Task: estimate the r2SCAN+DMFT at 600 K with a fixed double counting, paramagnetic result for IrFe2 [I4/mmm] (double counting: fixed, bands: r2scan, kelvin: 600).
Answer: theoretical paramagnetic-phase band gap from dynamical mean-field theory 0.0 eV, largest screened local moment along one axis from paramagnetic DMFT 2.26 μ_B and largest DMFT instantaneous on-site magnetic moment (z component) 2.60 μ_B

Q: What does r2SCAN+DMFT at 600 K with a fixed double counting, paramagnetic give for Al4Mn [I4/m] (double counting: fixed, kelvin: 600)?
A: The theoretical paramagnetic-phase band gap from dynamical mean-field theory is 0.0 eV and the largest DMFT instantaneous on-site magnetic moment (z component) is 2.32 μ_B.

Q: What does r2SCAN+DMFT at 600 K with a fixed double counting, paramagnetic give for Co3W [P-6m2]?
A: The theoretical paramagnetic-phase band gap from dynamical mean-field theory is 0.0 eV, the largest DMFT instantaneous on-site magnetic moment (z component) is 1.57 μ_B and the largest screened local moment along one axis from paramagnetic DMFT is 0.70 μ_B.

Q: What does PBEsol+DMFT at 600 K with a fixed double counting, paramagnetic give for CoMoTi4 [Amm2] (double counting: fixed, bands: pbesol, kelvin: 600)?
A: The theoretical paramagnetic-phase band gap from dynamical mean-field theory is 0.0 eV, the mass renormalisation factor within DMFT is 1.22, the γ_DMFT per f.u. is 16.8 mJ/(mol K²), the largest screened local moment along one axis from paramagnetic DMFT is 0.21 μ_B and the largest DMFT instantaneous on-site magnetic moment (z component) is 1.72 μ_B.